According to DFT (r2SCAN), Cu on C's site in 3C-SiC (F-43m) (charge +3, Cu relaxed off the site, like an interstitial beside a vacancy) has a Cu–C distance for the 3 nearest C atoms among the neighbors of Cu and of its initial site of 2.14 Å, a spring constant for stretching between copper and each of the 3 closest carbon atoms adjacent to it or to its initial position of 3.7 eV/Å², a Cu–Si distance for the 3 nearest Si atoms among the neighbors of Cu and of its initial site of 2.19 Å, a spring constant for stretching between copper and each of the 3 closest silicon atoms adjacent to it or to its initial position of 8.6 eV/Å², a 4th shortest Cu···Si contact distance among Si atoms adjacent to Cu or to its initial position of 3.42 Å and a Cu–Si bond-stretching force constant (4th closest Si atom among the neighbours of Cu and of its original site) of -0.6 eV/Å².